DFT results

With DFT-r2SCAN, we obtain for a neutral carbon-site vacancy (next to 2 Si and 2 W) in WTi2SiC4 (space group Pm) (32 atoms per supercell, pure elements as reference) an E_form of 1.79 eV.